compound & space group & case & method & remark & result \\
\hline
CH2 adsorbed on Mo(110) precovered with 1.7 PhEt per nm² & - & 1.75 nm² cell, PhEt: ethylbenzene & optB88-vdW//rev-vdW-DF2 & the same calculation in rev-vdW-DF2 missed its lab check on clean surfaces; the search may have missed a lower arrangement of the layer & E$_f$ (vs. CH$_4$(g), H$_2$(g)) 0.29 eV \\
α-Al2O3 & R-3c & Co on Al's site, charge -1, spin 3/2, about C3 symmetry, nucleus: O with 3 Al at 1.81 to 1.92 Å and 1 Co at 1.97 Å, 1.97 Å from the atom with the most spin, mean of 3 alike & DD-PBE0 on HSE06 geometries & - & ¹⁷O A$_{iso}$ -13.2 MHz; A$_{dip}$(¹⁷O) (A∥ = A$_{iso}$ + 2A_dip) -2.80 MHz; ¹⁷O nuclear quadrupole coupling e²Qq/h 2.07 MHz; net spin within the atom's Voronoi cell 0.043 electrons \\
reaction Ru(cymene)(chd)* + O* → Ru(chd)* + cyclo[C(CH(CH3)2)CH(O)CHC(CH3)CHCH]* on Ru(0001) precovered with 5.0 O per nm² & - & 1.59 nm² cell, chd: 1,3-cyclohexadiene, cymene: p-cymene & RPBE//rev-vdW-DF2 & only an estimate, as no saddle converged; the clean surface's cell may differ in width; the clean surface's value is doubtful & E$_{TS}$(covered) − E$_{TS}$(clean), both relative to the gas phase 1.07 eV \\
slab model of the monoclinic HfO$_2$ (-111) surface (P21/c, free-standing, 6 cation layers) & - & clean surfaces, 2 Lu substituting for Hf and 1 O vacancy per 44 Å² cell, dopants in the surface cation layer & r2SCAN+rVV10 & not checked against measurements & average change in bond vectors upon doping, cation layer 1 counted from the surface near the dopants 0.42 Å; average change in bond vectors upon doping, cation layer 2 counted from the surface near the dopants 0.07 Å; average change in bond vectors upon doping, cation layer 3 counted from the surface near the dopants 0.02 Å; average change in bond vectors upon doping, cation layer 4 counted from the surface near the dopants 0.01 Å; average change in bond vectors upon doping, cation layer 5 counted from the surface near the dopants 0.01 Å; average change in bond vectors upon doping, cation layer 6 counted from the surface near the dopants 0.01 Å \\
ScAl & Pm-3m & Hf migration by the vacancy mechanism, on Sc's site, paired with a vacancy of Sc & optB86b-vdW on r2SCAN geometries & not checked against measurements; the whole cell distorts, so it may depend on the cell's size; activation energies built on it missed their lab check & migration energy for three-dimensional diffusion 1.68 eV; highest saddle-point energy for solute jumps, relative to the most stable solute–vacancy pair 1.68 eV \\
Al(CH$_3$)$_2$ClF* → Al(CH$_3$)$_2$F* + Cl* step on Al-terminated D0₂₃-ZrAl$_3$(110) & - & - & harmonic transition-state theory on rev-vdW-DF2 & this method missed its lab check on barriers; the barrier may be too low, as DFT didn't follow the whole path & log10 k$_f$(200 °C) in s⁻¹ 7.2; log10 k$_f$(300 °C) in s⁻¹ 8.2; log10 k$_f$(400 °C) in s⁻¹ 8.8; log10 of the reverse rate constant in s⁻¹ at 300 °C, per site at unit coverages 7.8 \\
TiAlN$_2$ & I4$_1$/amd, tetragonal & vanadium substitutional on Al, chemically ordered alloy & PBEsol on r2SCAN geometries & - & V magnetic moment 0 μB \\
aqueous Ti(OH)$_3$-OTi(OH)$_3$ + HBr reaction (Ti–O cleavage, TiO$_2$ cluster model) & - & 3 more waters included explicitly, 1 mol dm⁻³ etchant with its components already associated, metal first takes up the new ligand & ωB97M-V/SMD//B3LYP-D4 & this method missed its lab check; no saddle was found, so a constrained structure stands in for it; includes the metal's uptake of water; the metal may hold too few waters; forms with a further bridge, which can be much lower, were left out & Gibbs free energy of TS2 (Ti–O bond cleavage) relative to the separated reactants at 25 °C 16.3 kJ/mol \\
gas-phase insertion Si(CH3)3(N(CH3)2) + SiHCl → CH3N(CH3)Si(CH3)2SiHClCH3 & - & - & CCSD(T)//ωB97X-D3(BJ) & the same calculation in ωB97M-V missed its lab check on activation energies & activation enthalpy at 298 K relative to the separated reactants on the singlet surface 54.0 kJ/mol \\
c-boron nitride & - & Ba substitutional on B (Ba$_{\mathrm{B}}$), using elemental reference phases for the atomic chemical potentials & rev-vdW-DF2 with HSE06 band edges & not converged with the cell's size; not checked against measurements & E$_{form}$ (E$_F$ at midgap) 18.60 eV; q minimizing the formation energy E$_f$(q) at E$_F$ = E$_g$/2 above the VBM -1 e \\
amorphous In-Ga-Zn oxide (In:Ga:Zn = 1:4:1) & - & Ga atom (bonded to 5 O; to 4 O without the defect; 3.81 Å from the defect) at interstitial H (charge -1; as H on metal; nearest metals Ga at 1.6 Å, Zn at 1.8 Å, Ga at 2.8 Å, Ga at 2.9 Å and Ga at 3.0 Å) & r2SCAN & not checked against measurements; a learned potential made the glass; usually not the lowest form at this charge; without the cell's charged background, about 0.2 eV higher per unit of positive charge; with the core hole its sign may differ & initial-state gallium 1s core-electron binding energy minus its mean value in the film without defects 0.20 eV; initial-state contribution to the Ga 1s binding energy shift, referenced to the same atom with no defect present -0.04 eV \\
Si(NH$_2$)$_2$(OH)-NHSiH$_3$ Si3N4 model cluster at the second transition state of aqueous H$_3$O⁺ hydrolysis of its Si-N bond & - & 2 further explicit waters, etchant at 1 mol/L, associative path; at this point: 3 H transfers & ωB97M-V/SMD//B3LYP-D4 & - & Si-N Wiberg bond order (bond to the leaving group) 0.76; intrinsic atomic orbital partial charge on the central silicon atom 1.77 e; IAO charge on the leaving N -1.18 e \\
solid CoGa2(C5H10O2)2(tBu)4 (C5H10O2 has SMILES CC(C)(C[O-])C[O-]) & - & molecular crystal, P-1, Z = 3 (primitive cell), ordered model of the disordered structure & rev-vdW-DF2 & - & average Co–O bond length 1.927 Å; average Ga–O bond length 1.984 Å; average Ga–C bond length 2.006 Å; nearest H–H distance between neighbouring molecules 2.18 Å; nearest C–H distance between neighboring molecules 2.79 Å; nearest C–C distance between neighbouring molecules 3.58 Å \\
luzonite Ga$_3$AlAs$_4$ & P-43m, cubic & W substitutional on Ga (W$_{\mathrm{Ga}}$), chemically ordered alloy & r2SCAN & this charge state isn't settled & net atomic charge of W from Bader analysis, defect charge state 0 0.88 e \\
InAlP$_2$ & P-4m2, tetragonal & Na substitutional on In (Na$_{\mathrm{In}}$) & r2SCAN with HSE06 band edges & not converged with the cell's size & transition level ε(+/-) measured from the VBM 0.40 eV; transition level ε(+/-) measured down from the CBM 1.87 eV \\
single Cl adatom on clean RuO$_2$(110) & - & - & transition-state theory on rev-vdW-DF2 & the same calculation in r2SCAN+rVV10 missed its lab check on barriers & hopping rate per path in the easiest direction at 25 °C 53000 s⁻¹; hopping rate per path in the easiest direction at 100 °C 1.9e+06 s⁻¹; hopping rate per path in the easiest direction at 250 °C 1.1e+08 s⁻¹; hopping rate per path in the easiest direction at 400 °C 1e+09 s⁻¹ \\
isolated Rh adatom at the B-type step (triangular microfacet) on Ag(111) & - & - & transition-state theory on RPBE with r2SCAN+rVV10's prefactor & the same calculation in r2SCAN+rVV10 missed its lab check on barriers; the adatom is metastable, as it's lower once it enters or rearranges the surface; the prefactor is assumed, and may be tenfold off; only a scale, as the barrier is under 3 kT & step-edge exchange rate per path for adatom descent at 25 °C 1.7e+12 s⁻¹; step-edge exchange rate per path for adatom descent at 100 °C 1.8e+12 s⁻¹; step-edge exchange rate per path for adatom descent at 250 °C 1.9e+12 s⁻¹; step-edge exchange rate per path for adatom descent at 400 °C 1.9e+12 s⁻¹ \\
gas-phase ion-pair formation e⁻ + PtHMe(cod) → PtH(cod)⁺ + CH3⁻ + e⁻ & - & cod: 1,5-cyclooctadiene & r2SCAN-D4//ωB97X-D3(BJ) & not checked against measurements & minimum energy thermochemically required for the reaction at 0 K 9.19 eV \\
H-decorated V_P near the In-terminated interface of Al$_2$O$_3$ on InP(001) & - & 2.0 Å from interface 1 into the InP, whose upper (001) face is cation-terminated and abuts Al$_2$O$_3$ & HSE06 & one site in one model; includes a wider rearrangement of the stack; the passivant doesn't stay bonded at the defect; its depth differs with its charge; not checked against measurements & defect passivation energy with a reservoir of H$_2$ molecules and a mid-gap Fermi level in InP (negative for an exothermic reaction) 0.21 eV \\
unsaturated bond on a Ga atom bonded to three N atoms, close to the interface of SiO$_2$ on GaN(1-100) & - & 0.7 Å into the GaN from interface 2, total charge +1, reaction: Ga-H + H on an anion → bare Ga + H2 & HISS & one path at one site in one model; not checked against measurements & back-reaction barrier, E$_b$,rev 0.35 eV \\
formation of neutral [Fe(CH$_2$N$_5$)(CH$_3$N$_5$)(OH)$_2$(H$_2$O)$_2$] and H⁺ from the [Fe(CH$_3$N$_5$)$_2$(OH)$_2$(H$_2$O)$_2$]⁺ cation in water & - & ligand, in any protonation state: 5-aminotetrazolate & PBE0-D3(BJ)/SMD//B3LYP-D4 with 12 explicit outer waters & the same calculation in ωB97M-V/SMD missed its lab check; the method's mean absolute error on like measurements is 2.2 log units & pKa (25 °C) 3.2 \\
third transition state in the aqueous cleavage of the Si-O bond of Si(OH)3-OB(OH)2 (a cluster model of borosilicate glass) by two HF & - & 3 further explicit waters, etchant at 1 mol/L, its parts already together, associative path; at this point: Si-O breaks & B3LYP-D4/C-PCM & - & internuclear distance of the scissile Si–O bond to the leaving group 2.221 Å; imag. freq. (abs. value) 101 cm-1 \\
interstitial H near the interface of SiO2 on the polar faces of Al0.25Ga0.75N & - & 2.4 Å into the amorphous SiO2 from interface 2, the N face, (000-1), of Al0.25Ga0.75N against SiO2, bonded to 1 O at charge +1, bonded to 1 Ga at charge -1 & TASK & one site in one model; its depth differs with its charge; the same calculation in HSE06 missed its lab check & Fermi level position above the Al$_{0.25}$Ga$_{0.75}$N VBM where the stable charge state changes between +1 and -1 2.60 eV \\
gas-phase abstraction W((CH3)3CN)2(N(CH3)2)2 + H → W((CH3)3CN)2(CH3NCH2)(N(CH3)2) + H2 & - & - & PBE0-D3(BJ)//ωB97X-D3(BJ) & the same calculation in ωB97M-V missed its lab check on transition metals' reaction enthalpies & Δ$_r$H(298 K) -54.5 kJ/mol \\